Calculated properties

compound & space group & theory & result \\
\hline
ZrAs & Fm-3m & r2SCAN & formation enthalpy -1.27 eV/atom \\
Mg2OS & Pmmn & r2SCAN & crystallographic density Dx 2.90 g/cm3; signed distance to the hull of all other phases (positive above) 68 meV per atom; cohesion energy 4.56 eV/atom \\